First-principles data

RbLiZnS2 in I-4m2, (103) surface by r²SCAN+rVV10 → surface energy 0.51 J/m2
(131)-oriented monoclinic LiSr2Fe2N3 surface in C2/c by DFT-r2SCAN → surface energy 1.18 J/m2
(01-12)-oriented rhombohedral SrNi4O8 surface in R-3m by r²SCAN+U → surface energy 0.84 J/m2
(100)-oriented cubic Ti3TaC4 surface in Pm-3m by DFT-r2SCAN → surface energy 1.75 J/m2
(10-10)-oriented trigonal Sc3Cu2Ga surface in P-3m1 by DFT-r2SCAN → surface energy 1.54 J/m2
(20-21)-oriented hexagonal Pd2Ge surface in P-62m by DFT-r2SCAN → surface energy 1.34 J/m2
(10-10)-oriented hexagonal Hf2TaB6 surface in P6/mmm by DFT-r2SCAN → surface energy 2.84 J/m2
(11-2)-oriented monoclinic Fe2TiO5 surface in C2/c by DFT-r2SCAN → surface energy 0.99 J/m2
(111)-oriented orthorhombic HfMoAl surface in Amm2 by DFT-r2SCAN → surface energy 2.32 J/m2
(201)-oriented orthorhombic BaTb2Te4 surface in Pnma by DFT-r2SCAN (remark: may be polar) → surface energy 0.57 J/m2
(010)-oriented orthorhombic Sc2HfS4 surface in Cmmm by DFT-r2SCAN → surface energy 0.57 J/m2
(211)-oriented orthorhombic BaMg2F6 surface in Pnma by DFT-r2SCAN → surface energy 0.65 J/m2
(101)-oriented triclinic Ag2HgGeTeSe3 surface in P1 by r²SCAN+rVV10 → surface energy 0.34 J/m2
(001)-oriented tetragonal Zr12AgAl3 surface in P4/mmm by DFT-r2SCAN → surface energy 1.64 J/m2
(310)-oriented A15 V3Au surface in Pm-3n by DFT-r2SCAN → surface energy 2.36 J/m2
(113)-oriented orthorhombic Cu2CdSiTe2Se2 surface in Fmm2 by r²SCAN+rVV10 → surface energy 0.52 J/m2
(103)-oriented tetragonal AgZn2InS4 surface in I-4 by DFT-r2SCAN → surface energy 0.57 J/m2
(11-20)-oriented rhombohedral Mg4TeS3 surface in R3m by r²SCAN+rVV10 → surface energy 0.57 J/m2
(111)-oriented monoclinic In2Ga surface in C2/m by r²SCAN+rVV10 (remark: perhaps lowered by a distortion) → surface energy 0.53 J/m2
(011)-oriented monoclinic NbO2 surface in P2_1/c by r²SCAN+rVV10 → surface energy 1.36 J/m2
BaTi6O13 in P-1, (21-1) surface by DFT-r2SCAN → surface energy 0.87 J/m2
(001)-oriented triclinic Bi2AlSe2BrCl4 surface in P-1 by r²SCAN+rVV10 → surface energy 0.24 J/m2
(110)-oriented tetragonal NiGa5 surface in I4/mcm, no spin by DFT-r2SCAN → surface energy 0.74 J/m2
(110)-oriented tetragonal MgGa2Te4 surface in I-4 by r²SCAN+rVV10 (remark: may be polar) → surface energy 0.57 J/m2